Computed values

wurtzite AlN (space group P63mc), Ni on Al's site, charge 0, spin 3/2, about C3v symmetry, nucleus: Al with 4 N at 1.88 to 1.90 Å, 3.11 Å from the atom with the most spin, mean of 6 alike | HSE (remark: the isotropic part lacks core polarization) | a_iso(²⁷Al) 0.63 MHz | ²⁷Al anisotropic hyperfine constant b (A∥ = a + 2b) 0.59 MHz